Within r²SCAN+rVV10, the (100) surface of Ag1 In8 (I4/mmm) (19.6 Å slab) is found to have a vacuum work function of 4.03 eV.